With PBEsol ΔSCF on r²SCAN+rVV10 geometries, we obtain for a surface Co atom (bonded to 9 Co, and to Hf of the adsorbate; 0.2 Å below the adsorbate-free surface's top heavy atom) beside intact adsorbed HfI4 on pristine cobalt (0001) substrate (coverage = 1.19/nm2) (remark: its lab check passed, but had no case like this; about the mean of a spin-split line) a Co 2p3/2 binding energy shift relative to the substrate peak of 0.06 eV.